Computed values

Crystal	System	Functional	Remark	Wave number (harmonic) [cm^-1]
a-SiO₂ (4.1 OH/nm²)	band of the C-C stretch of CH3 bonded to C (mixed with the C-C stretch of CH2 bonded to C and Si; one mode per cell) at the reacting site after the step O-H* + Si(nPr)Cl3 → O-Si(nPr)Cl2* + HCl, cell covering 1.5 square nanometres	DFT (PBEsol)	such values missed their lab check in r2SCAN+rVV10; one small patch, and a learned potential made the glass; the product may have lower forms	1033